{"compound": "CsRbCdFeH6", "space_group": "P3m1", "method": "PET-OMat-S (machine-learned potential)", "remark": "without LO-TO splitting", "highest-frequency Γ mode without LO–TO splitting [1/cm]": 1642}
{"compound": "Mn2InN", "space_group": "P63/mmc", "method": "r²SCAN", "remark": "not the ground state", "magnetization M [μ_B/atom]": 1.17}